{"compound": "rocksalt CrC", "system": "(110) plane strained biaxially by +0.8%", "method": "SOGGA", "calculated VBM–CBM gap [eV]": 0.00}
{"compound": "Hf4N4At3Br", "space_group": "Fmm2", "method": "LAK", "calculated VBM–CBM gap [eV]": 1.72}
{"compound": "Li2SiF6", "space_group": "P-31m", "method": "optB86b-vdW", "calculated VBM–CBM gap [eV]": 8.45}
{"compound": "Ta2O5", "space_group": "Cmmm", "system": "+0.8% biaxial strain in the (010) plane", "method": "hybrid DFT (HSE06)", "calculated VBM–CBM gap [eV]": 3.57, "measured": "Ta2O5 (phase not stated): band gap = 4.0 eV (n-type)"}
{"compound": "HfSn2O6", "space_group": "P-31m", "method": "hybrid DFT (HSE06)", "calculated VBM–CBM gap [eV]": 4.86}
{"compound": "Ca6Se3O2", "space_group": "C2/m", "method": "r²SCANh", "calculated VBM–CBM gap [eV]": 0.72}
{"compound": "GaAsO4", "space_group": "C2221", "method": "hybrid DFT (HSE06)", "calculated VBM–CBM gap [eV]": 5.50}
{"compound": "GeSiC2", "space_group": "P-4m2", "system": "+2.4% biaxial strain in the (001) plane, other dimensions held", "method": "PBE0", "calculated VBM–CBM gap [eV]": 3.33}
{"compound": "ordered Hf0.5Ti0.5B2", "space_group": "P6/mmm", "system": "1/1 superlattice", "method": "DFT (r2SCAN)", "calculated VBM–CBM gap [eV]": 0.00}
{"compound": "AgHS", "space_group": "Aem2", "system": "(100) plane strained biaxially by +1.5%", "method": "GW (G₀W₀@PBEsol)", "calculated VBM–CBM gap [eV]": 3.14}
{"compound": "ordered Cs0.5Rb0.5LiMgO2", "space_group": "Cm", "method": "DFT (r2SCAN)", "calculated VBM–CBM gap [eV]": 4.03}
{"compound": "PbSe", "space_group": "I4/mmm", "system": "at 2 GPa", "method": "hybrid DFT (HSE06)", "calculated VBM–CBM gap [eV]": 0.71, "measured": "PbSe (phase not stated) at ambient pressure: band gap = 0.26 eV (298 K, direct, at L, optical absorption)"}
{"compound": "Pt2RhAuZn2", "space_group": "I4/mmm", "method": "SOGGA", "calculated VBM–CBM gap [eV]": 0.00}
{"compound": "Mg3SnSe4", "space_group": "I-42m", "method": "hybrid DFT (HSE06)", "calculated VBM–CBM gap [eV]": 1.66}
{"compound": "Li2BeGeSe4", "space_group": "I-4", "system": "cell parameters taken from Li2BeSiSe4", "method": "DFT (LDA)", "calculated VBM–CBM gap [eV]": 1.83}
{"compound": "zincblende GaSb", "method": "HISS", "calculated VBM–CBM gap [eV]": 1.15, "measured": "band gap = 0.67 eV (zincblende, 300 K)"}